Simulation summary

We ran SCAN+rVV10 on Al5As3Se3 (space group Pmm2) (at a pressure of 1.5 GPa) and found that its reciprocal of the direction-averaged inverse hole effective mass is 0.921 m_0.
We ran LDA on CsCuSe (space group P6_3/mmc) and found that its average volume per atom is 26.3 Å^3/atom.
When ordered VPdGe0.5Si0.5 (space group Pmc2_1) is calculated with PBEsol, the average volume per atom is 14.0 Å^3/atom.
When Rb4SiO4 (space group P-1) (-3% uniaxial strain along [100], other dimensions held) is calculated with MACE-MPA-0 (machine-learned potential), the E_strained − E_unstrained is 3.852 meV per atom and the longitudinal stress in uniaxial tension (+) or compression (−) is -2.063 GPa.
When H4MnO2Cl2 (space group C2/m) (+1.5% uniaxial strain along [001]) is calculated with mBJ (remark: not the ground state; doubtful: the differences between the cells may be largely numerical noise or rounding), the me* is 2.77 m_0.
When Fe2PdAl2B2 (space group Cmmm) is calculated with LDA, the net magnetic moment μ is 0.23 μB/atom.
We ran PBEsol on Mo4Cr3WMn4In4 (space group P-43m) and found that its formation energy is 0.36 eV atom⁻¹.
We ran r²SCAN+D3(BJ) on OsCl4 (space group Cmmm) ((001) biaxial strain, ε∥ = +2%, ε⊥ = 0) and found that its net magnetic moment μ is 0.00 μB/atom.